Q: What does HSE06+MBD-FI (on r²SCAN+rVV10's structures) give for 2H-tin(IV) sulfide (scheme: MBD-FI, parts: layers)?
A: The exfoliation energy at the HSE06+MBD-FI level is 10.9 meV/Å^2.